Compound & Case & Method & Remark & Result \\
\hline
SiO2-on-silicon system with (111) substrate orientation & Si dangling bond (backed by three Si, a centre of the Pb family) (charge 0; spin moment 1 μB; 0.8 Å into the Si from the interface; nearest its centre are Si at 0.0 Å, Si at 2.3 Å and Si at 2.3 Å) in a stack & PBEsol on HSE06 geometries & atoms' shifts narrowly missed their lab check; one small model of the interface & initial-state shift in the 2p binding energy of one silicon atom caused by the defect centered 0.0 Å away 0.15 eV; initial-state contribution to the defect-induced Si 2p binding-energy shift ΔEB, averaged over 3 atoms at a distance of 2.3 Å from the defect center 0.03 eV; initial-state shift in the 2p binding energy of one silicon atom caused by the defect centered 3.7 Å away 0.01 eV; initial-state contribution to the defect-induced Si 2p binding-energy shift ΔEB, averaged over 5 atoms at a distance of 3.8 Å from the defect center 0.00 eV; initial-state contribution to the defect-induced Si 2p binding-energy shift ΔEB, averaged over 2 atoms at a distance of 3.9 Å from the defect center 0.00 eV; initial-state shift in the 1s binding energy of one oxygen atom caused by the defect centered 3.9 Å away -0.01 eV \\
nitrided SiO2/4H-SiC (polar faces) & C dangling bond (backed by three Si, a C adatom over a second-layer C) (charge 0; spin moment 1 μB; 0.4 Å into the amorphous SiO2 from the interface at the Si face (0001) of 4H-SiC; nearest its centre are C at 0.0 Å, Si at 2.0 Å and Si at 2.0 Å) in a stack & PBEsol on HSE06 geometries & atoms' shifts narrowly missed their lab check; one small model of the interface & initial-state shift in the 2p binding energy of one silicon atom caused by the defect centered 3.6 Å away -0.03 eV; initial-state shift in the 1s binding energy of one nitrogen atom caused by the defect centered 3.7 Å away -0.04 eV; initial-state shift in the 1s binding energy of one oxygen atom caused by the defect centered 3.7 Å away -0.01 eV; initial-state contribution to the defect-induced Si 2p binding-energy shift ΔEB, averaged over 2 atoms at a distance of 3.7 Å from the defect center 0.01 eV \\